amorphous SiO₂ surface with an OH density of 4.1 nm⁻², reaction O-[C3H9Si]* + TaCl5 → O-TaCl4* + [C3H9Si]Cl at a full inhibitor layer of (dimethylamino)trimethylsilane (bound by SiMe3(NMe2) + H* → SiC3H9* + C2H7N; 2.8 per nm²), 1.45 nm² cell, gas at 10 Pa; transition-state theory on ωB97M-V//r2SCAN+rVV10 (remark: not checked against measurements; an unconfirmed saddle; one patch of a glass that a learned potential made; the slab has a lower form; with estimated vibrations); Arrhenius activation energy at 400 °C, relative to the adsorbed state 1.38 eV; log10 of the forward rate constant from the adsorbed state (s⁻¹) at 400 °C 4.1; log10 kr (reverse reaction, kr in s⁻¹) at 400 °C 4.3; log10 of the probability of reaction per gas-surface collision at 400 °C -9.1